According to r2SCAN, the bismuth bromide BiBr [Cmcm] has a density of 6.55 g/cm³, an energy above competing phases of 87 meV/atom, a cohesive energy of 2.28 eV/atom and a states at Fermi level of 0.02 per eV per atom.